Ga7AlN5As3 [P3m1], In substituting for Ga (next to 1 N), 1 in 14 by r2SCAN -> substitution energy 1.97 eV
Cu2GeS2Se2Zn [Pmn2_1, #31], (110) face, 10.0 Å slab by WC -> surface energy σ 0.34 J/m2